{"compound": "Ga₃O₃N", "space_group": "R-3m, no. 166", "method": "HSE06", "calculated smallest direct gap [eV]": 3.43, "calculated electronic band gap Eg with SOC included [eV]": 3.43}
{"compound": "Tl₂GaCl₃", "space_group": "Immm, no. 71", "method": "r2SCAN+rVV10", "per-atom electron population of the occupied Tl(6s) states": 1.9, "centroid of the occupied Tl 6s PDOS (E_VBM = 0) [eV]": -3.95, "per-atom electron population of the occupied Tl(6p) states": 0.8, "per-atom electron population of the occupied Ga(4s) states": 1.9, "centroid of the occupied Ga 4s PDOS (E_VBM = 0) [eV]": -3.04, "per-atom electron population of the occupied Ga(4p) states": 0.8}
{"compound": "EuYF₅", "space_group": "C2/c, no. 15", "method": "r2SCAN", "average volume per atom [Å³ per atom]": 13.6}
{"compound": "TaZnGaAl", "space_group": "I-4m2, no. 119", "method": "r2SCAN", "elastic shear modulus [GPa]": 92.5, "modulus of elasticity [GPa]": 227, "Poisson's ratio ν": 0.23, "mass density [g cm⁻³]": 9.26, "hydrostatic bulk modulus [GPa]": 138, "AU": 0.70}
{"compound": "MnNi₆Zn", "space_group": "P-6m2, no. 187", "method": "r2SCAN", "volume scaling exponent of the magnetic moment": 0.79, "hydrostatic bulk modulus [GPa]": 184}
{"compound": "Ca₄CuAu₃", "space_group": "Pmm2, no. 25", "method": "r2SCAN", "real permittivity ε′ at 633 nm": -4.4, "ε″(633 nm)": 8.9}
{"compound": "Ti₄NbPt₅", "space_group": "P4/mmm, no. 123", "method": "r2SCAN", "free-carrier plasma energy without interband screening [eV]": 5.29, "minimum unscreened plasma energy over polarizations [eV]": 4.99, "energy of the lowest plasmon mode [eV]": 12.54, "LSPR quality factor −ε′/ε″ (λ = 633 nm)": 0.29, "solar absorptance αs (opaque) [%]": 38, "luminous transmittance of a 10 nm thick film [%]": 21}
{"compound": "YbRh2Si2", "space_group": "I4/mmm", "method": "r2SCAN", "unscreened plasma frequency [eV]": 3.99, "r.m.s. Fermi speed [×10⁵ m/s]": 3.72, "ρ0λ product [×10⁻¹⁶ Ω m²]": 14.8, "min. plasma freq. [eV]": 3.53, "largest principal value of ωp [eV]": 4.78, "product of resistivity and electron mean free path along the most favourable axis [×10⁻¹⁶ Ω m²]": 10.9}
{"compound": "Mg₂HfSn", "space_group": "P4/mmm, no. 123", "method": "r2SCAN", "electronic density of states at the Fermi level N(EF) [per eV per atom]": 0.41}
{"compound": "C₇H₆N₄S", "space_group": "P-1, no. 2", "method": "r2SCAN+rVV10", "per-atom electron population of the occupied C(2p) states": 2.7, "centroid of the occupied C 2p PDOS (E_VBM = 0) [eV]": -5.28, "per-atom electron population of the occupied H(1s) states": 0.6, "centroid of the occupied H 1s PDOS (E_VBM = 0) [eV]": -4.98, "per-atom electron population of the occupied N(2p) states": 3.3, "centroid of the occupied N 2p PDOS (E_VBM = 0) [eV]": -4.08}
{"compound": "Y2IrAl", "space_group": "P21/m", "method": "r2SCAN", "real permittivity ε′ at 633 nm": -7.5, "ε″(633 nm)": 13}
{"compound": "Cs₂PuI₅Cl", "space_group": "I4mm, no. 107", "method": "HSE06", "calculated smallest direct gap [eV]": 1.35}